BaSiF6 [R-3m] by r²SCAN => calculated bandgap 8.79 eV
I4Li2Zn [I-4] by r2SCAN+rVV10 => calculated bandgap 3.84 eV